First-principles data

We ran SevenNet-l3i5 (machine-learned potential) on ordered Sr0.5Ca0.5Zn2Bi2 (space group C2/m) and found that its transverse speed of sound in a polycrystal is 1.031 km/s and its elastic Debye temperature is 112.5 K.
We ran DFT-r2SCAN on Mg2Zn2SeS3 (space group C2) and found that its formation energy is -1.27 eV/atom.